{"formula": "V2Pd intermetallic", "sg": "No. 63", "xc": "r2SCAN+rVV10", "remark": "doubtful: it includes the strain energy of another functional's geometry", "enthalpy of formation [eV per atom]": -0.13}
{"formula": "GaB2NP2", "sg": "No. 156", "xc": "SevenNet-0 (machine-learned potential)", "enthalpy of formation [eV per atom]": -0.35}